{"formula": "clean α-Al2O3(1-102) surface", "case": "ordered monolayer of the carboxylic acid C13H26O2 (R-COOH → RCOO* + H*, R = dodecyl, H* on a surface anion), 4.11 molecules per nm², 1 per cell", "xc": "rev-vdW-DF2", "remark": "this kind of calculation missed its lab check", "monolayer thickness (from the uncoated surface's top atom to the molecules', not counting H) [Å]": 12.8}
{"formula": "pristine W(110)", "case": "ordered monolayer of the carboxylic acid C13H23F3O2 (R-COOH → RCOO* + ½ H2, R = 12,12,12-trifluorododecyl), 4.72 molecules per nm², 1 per cell", "xc": "rev-vdW-DF2", "remark": "this kind of calculation missed its lab check; a carboxylate has bent over, and binds through its carbon too", "monolayer thickness (from the uncoated surface's top atom to the molecules', not counting H) [Å]": 15.8}